Computed values

We ran DFT-r2SCAN on CaCdGe (P4/nmm, No. 129) and found that its unit cell dimension a is 4.406 Å, its cell parameter along the c axis is 7.357 Å, its density is 5.235 g/cc, its mean distance to the closest neighbouring atom is 2.928 Å and its average distance from Cd to its 12 nearest neighbors is 3.093 Å.